Computed values

Bi1 Nb1 O6 Sr1 Ti1 [F-43m, #216]
functional: r2SCAN meta-GGA
photon-energy span of the optically clear window above the lowest-lying plasmon mode: 1.56 eV
energy width of the hyperbolic regime: 0.00 eV
chroma C*: 81
L*: 76
red–green coordinate a*: 0.00
b* (yellowness/blueness): 81

F13 N1 O2 W2 [P-1, #2]
functional: HSE06 hybrid DFT
calculated minimum vertical gap between the valence and conduction bands: 6.06 eV

Be1 Co2 O4 [P6_3mc, #186]
functional: r2SCAN meta-GGA
rigidity modulus: 148 GPa
Young's modulus E: 371 GPa

O5 Rb3 Re1 [P2_1/c, #14]
functional: r2SCAN meta-GGA
rigidity modulus: 8 GPa
Young's modulus E: 22 GPa

F5 Ni1 Rb2 [P4/mmm, #123]
functional: r2SCAN+U
ΔEf: -2.57 eV/atom

HfSnGeS4 [Pnma]
functional: TASK
TASK-calculated energy separation between the lowest direct gap and the fundamental gap: 0.03 eV

AuScO2 [R-3m], wavelength: 193
functional: HSE06 with independent particles, at long wavelengths
HSE06 independent-particle refractive index in the long-wavelength limit: 2.37
long-wavelength birefringence in the independent-particle approximation with HSE06 bands: 0.277

As2 Ga1 Ge1 Na1 Si2 [R3m, #160]
functional: HSE06 hybrid DFT
calculated band gap Eg: 0.38 eV

S2 Sb2 Se1 [Pnma, #62], carriers: electrons
functional: HSE06 hybrid DFT
HSE06 conduction-band effective mass in the light-mass direction: 0.17 m₀
HSE06 electron effective mass along the heaviest direction: 6.38 m₀
assured DOS mass md* for electrons from HSE06: 1.51 m₀
Nv*K* (electrons, HSE06): 7
assured Fermi surface complexity factor for electrons from HSE06: 7
min[E_CB2(k) − E_CB1(k)] for k near the CBM (HSE06): 0.00 eV

Hf1 Pa1 [P4/mmm, #123]
functional: r2SCAN meta-GGA
rigidity modulus: 49 GPa
Young's modulus E: 125 GPa

Sb2 Zn1 [P4_12_12, #92], temperature: 900, bands: hse06, carriers: electrons, doping: 19
functional: r2SCAN's bands fitted to HSE06's (with spin-orbit coupling)
input bandgap (HSE06+SOC): 1.29 eV

Pd1 S1 Se1 [P2_12_12_1, #19], temperature: 300, bands: hse06, carriers: electrons, doping: 19
functional: perturbation theory (r2SCAN)
ε∞ (AMSET input): 13.2